When interstitial oxygen in low-density amorphous InGaZnO4 (5.53 g/cm³) (site hosting a peroxide anion at net defect charge 0, cation–O distances 1.91 Å (Ga) and 2.02 Å (Zn) for one atom, 1.90 Å (Zn) and 2.20 Å (In) for the other) is calculated with DD-PBE0 (remark: a learned potential made the glass; not checked against measurements, and a related check on crystals missed; a single hole may be bound too weakly; one site in one model; includes a lasting rearrangement of the glass; a lower form of another sort isn't counted), the effective correlation energy U is -0.86 eV.